Calculated properties

Calculations on a neutral vacant Ag site (Va_Ag) in monoclinic CsMgAgSe2 (cesium magnesium silver selenide) [C2/m] (30-atom cell) with hybrid DFT (HSE06) yield a theoretical max. energy gap near EF of 1.588 eV, a theoretical gap between the highest occupied and lowest unoccupied levels of 1.347 eV, a M_tot per cell of 1 μB and a maximum local spin moment of 0.282 μB.

Calculations on HfZrSnSe6 [R3] with r2SCAN+D3(BJ) yield a volume of 26.0 Å³/atom.

With PET-OMat-S (machine-learned potential), we obtain for ZrNiCuAl [F-43m] a bulk modulus K of 138 GPa.

Calculations on cubic Zr-Ru-Co compound ZrRuCo4 [F-43m] with mBEEF yield a mean density of states in a window of roughly ±0.4 eV centred on EF of 0.917 states/eV per atom, a DOS spin polarization near EF of -50.03 % and a maximum local spin moment of 1.731 μB.

With PET-MAD-S 1.6 (machine-learned potential), we obtain for the (111) facet of cubic Rh-Pt compound RhPt3 [Pm-3m] (4.5 Å film) a surface energy per unit area of 1.87 J m⁻².

Calculations on a 2D sheet of rhombohedral Ga2SnI6 (gallium tin iodide) [R3] (1 layer) with rVV10 (remark: doubtful) yield a CBM effective mass of 0.56 m₀.

Calculations on BaNi2Ge [P63/mmc] with DFT (PBEsol) yield a bulk modulus K of 76 GPa.

With DFT (PBEsol), we obtain for a 2D sheet of Nb3ReSe8 (niobium rhenium selenide) a mean density of states in a window of roughly ±0.4 eV centred on EF of 0.448 states/eV per atom, a DOS spin polarization near EF of 0.43 % and a maximum local spin moment of 0.036 μB.

Calculations on a substitutional P impurity at the Se site (P_Se) in a sheet of Ni2SeS3 (1 in 6) with hybrid DFT (HSE06) yield a work function of 5.66 eV.

Calculations on the (100) facet of tetragonal Nb-Rh-Pt-Cu compound NbRhPtCu [I-4m2] (5.9 Å film) with hybrid DFT (HSE06) (remark: doubtful: it includes the strain energy of another functional's geometry) yield a surface energy per unit area of 2.69 J m⁻².

With hybrid DFT (HSE06), we obtain for a substitutional Ge impurity at the Al site (Ge_Al) in tetragonal Ta-W-Al compound TaW6Al [P4/mmm] (1 in 4) (remark: doubtful: it includes the strain energy of another functional's geometry) a substitution energy E_sub of 0.65 eV.

With DFT (PBEsol), we obtain for cubic Mg-Nb-Ru-Ni compound MgNbRuNi [F-43m] a theoretical VBM–CBM gap of 0.00 eV.

With HISS, we obtain for the (001) facet of monoclinic Mn-Pt-Ni compound MnPt6Ni5 [P2/m] (19.4 Å film) (remark: doubtful: the cells may be in different spin or electronic states, so their differences needn't come from the stated change) a magnetic moment of 0.99 μB/atom.

Calculations on ScVFe2 [P4/mmm] with vdW-DF3-opt2 (remark: doubtful) yield a mean carrier speed at the Fermi energy of 1.929 10⁵ m/s.

With DFT (r2SCAN), we obtain for the (010) surface of Sr6GeN2 [C2/m] (7.9 Å film) a surface energy per unit area of 0.46 J m⁻².

With rVV10, we obtain for a 2D sheet of trigonal NiTeS [P3m1] (2 layers) a mean density of states in a window of roughly ±0.2 eV centred on EF of 0.530 states/eV per atom.

With DFT-LDA, we obtain for trigonal Co-Cu-Al compound CoCu6Al3 [P3m1] a mean density of states in a window of roughly ±0.4 eV centred on EF of 0.460 states/eV per atom, a DOS spin polarization near EF of -26.38 % and a maximum local spin moment of 1.042 μB.

Calculations on a substitutional Si impurity at the Te site (Si_Te) in beta-TeO3 (1 in 8) with DD-RSH-CAM yield a M_tot per cell of 2 μB and a maximum local spin moment of 0.314 μB.

With MACE-MPA-0 (machine-learned potential), we obtain for tetragonal PdCrO4 (palladium chromium oxide) [I41md] a volume of 10.6 Å³/atom.

With TASK, we obtain for the (100) facet of tetragonal InAl4PSb4 [I-4] (14.4 Å film) an ionization potential of 5.14 eV.

Calculations on a neutral As vacancy in CuIn2AsTe2 [I-4m2] (30-atom cell, from the pure elements) with DFT (PBEsol) yield a formation energy E_f of 2.08 eV.

With DFT (PBEsol), we obtain for triclinic Cd2Zn3Hg3S6Se2 [P1] an average nearest-neighbor distance around Hg (CN = 4) of 2.574 angstrom.

With r2SCAN+rVV10, we obtain for a neutral Hf interstitial (Hf_i) in monoclinic Tl2PbHfS4 (thallium lead hafnium sulfide) [C2/c] (32-atom cell, from the pure elements) a formation energy E_f of 1.95 eV.

With DFT (PBEsol), we obtain for tetragonal EuHBr [P4/nmm] a magnetic moment of 2.33 μB/atom.